## InGaZnO4 in the amorphous state, O atom (bonded to 3 In at 2.05 to 2.13 Å), melt-quench model no. 6, without defects
r2SCAN with semicore states results
remark: such values missed their lab check; a learned potential made the glass
quadrupole coupling C_Q of ¹⁷O: 4.41 MHz